crystal  space group  functional  result
Ga3PSb2  P3m1  DFT (r2SCAN)  lowest optical phonon frequency at Γ (imaginary shown as negative) 32.62 cm-1
Be2HgZnS4  R3m  DFT (PBEsol)  cell volume per atom 17.9 Å3/atom